DFT results

orthorhombic Ca3InP3 (space group Pnma), temperature: 600 K | r²SCAN | 50% quantile of the κL-weighted phonon frequency distribution: 46 cm⁻¹ | 90% quantile of the κL-weighted phonon frequency distribution: 153 cm⁻¹